DFT results

At the r2SCAN+rVV10 level, monoclinic Sc4GeTe4 (space group #12) shows an ε2^inter(0.5 eV) of 0.52, an ε2^inter(0.75 eV) of 1.9, an ε2^inter(1 eV) of 3.4, an ε2^inter(1.25 eV) of 12, an ε2^inter(1.5 eV) of 15 and an ε2^inter(2 eV) of 14.

At the DFT-r2SCAN level, monoclinic HgAg2GeS4 (space group #7) shows a hydrostatic pressure coefficient of the energy gap of 29.4 meV/GPa, a calculated derivative of the band gap with respect to ln V of -1.67 eV, a calculated volume deformation potential of the minimum direct band gap of -1.67 eV and a bulk modulus (K) of 56.5 GPa.

According to DFT-r2SCAN, tetragonal Pd2SrSiP (space group #107) has an electric field gradient Vzz at P of 3.97 ×10²¹ V/m² and an electric field gradient asymmetry η at the phosphorus nucleus of 0.00.

According to DFT-r2SCAN, orthorhombic Ir3Sc2Si5 (space group #72) has a ρλ figure of merit along the worst transport axis of 33.0 ×10⁻¹⁶ Ω m².

At the DFT-r2SCAN level, orthorhombic AlZn5 (space group #65) shows a real relative permittivity (n² − k²) at 633 nm of -32 and an imaginary dielectric function ε2(633 nm) of 4.7.

At the DFT-r2SCAN level, triclinic Zr2Ba5N6 (space group #2) shows a ⟨q_Bader⟩(Ba) of 1.34 e, a ⟨q_Bader⟩(Zr) of 2.11 e and a ⟨q_Bader⟩(N) of -1.82 e.

According to DFT-r2SCAN, rhombohedral Ba7ScB6O18 (space group #148) has a Ba 5d projected DOS at the Fermi level (states/eV per Ba atom) of 0.050, a Sc 3d projected DOS at the Fermi level (states/eV per Sc atom) of 0.033, a B 2p projected DOS at the Fermi level (states/eV per B atom) of 0.003 and an O 2p projected DOS at the Fermi level (states/eV per O atom) of 0.63.

At the r2SCAN+U level, monoclinic MgCuSi2O6 (space group #15) shows a net spin moment of 0.00 μB/atom.

According to DFT-r2SCAN, monoclinic Cu2Zn(SO3)2·2H2O (space group #14) has a 3d orbital population per Cu atom (occupied states) of 9.7, a band center ε_3d − E_VBM of occupied Cu states of -0.78 eV, a 3d orbital population per Zn atom (occupied states) of 10, a band center ε_3d − E_VBM of occupied Zn states of -5.67 eV, a 1s orbital population per H atom (occupied states) of 0.3 and a band center ε_1s − E_VBM of occupied H states of -8.85 eV.

According to DFT-r2SCAN, monoclinic SnZn5Au6 (space group #10) has an electric field gradient Vzz at Sn of -7.55 ×10²¹ V/m² and an electric field gradient asymmetry η at the tin nucleus of 0.39.

According to r2SCAN + spin-orbit coupling, Li2Mo4O13 (space group P-1) has a VB spin splitting of 0.00 meV, a k-linear spin-splitting coefficient of the valence band of 0.00 eV Å, a spin-splitting energy ΔE (CB) of 0.00 meV and a conduction-band spin-splitting constant α of 0.00 eV Å.

According to r2SCAN+U, rhombohedral Ta6PuCl18 (space group #148) has a formation enthalpy of -1.68 eV atom⁻¹.

According to DFT-r2SCAN, Sr2CoPtN (space group P4/mmm) has a 3d orbital population per Co atom (occupied states) of 7.7, a mean energy of the filled cobalt 3d states measured from the Fermi level of -2.01 eV, a 5d orbital population per Pt atom (occupied states) of 9.6, a mean energy of the filled platinum 5d states measured from the Fermi level of -2.06 eV, a 2p orbital population per N atom (occupied states) of 4.5 and a mean energy of the filled nitrogen 2p states measured from the Fermi level of -3.75 eV.

According to DFT-r2SCAN, tetragonal Bi16O25 (space group #121) has a magnetic polarization J of 0.034 T.

According to DFT-r2SCAN, BaZnSbF (space group P4/nmm) has a first-neighbor distance r(Ba–F) of 2.66 Å and a first-neighbor distance r(Zn–Sb) of 2.75 Å.

At the r2SCAN+rVV10 level, rhombohedral In4BiNaS8 (space group #160) shows a density of states effective mass for electrons of 0.17 m_0, an effective density of states at the conduction band edge at 300 K of 1.8e+18 per cm³, a splitting between the lowest and second-lowest conduction bands of 1.18 eV, an effective mass of holes of 1.3 m_0, a hole density-of-states effective mass of 5.4 m_0 and a hole effective density of states (Nv) at 300 K of 3.1e+20 per cm³.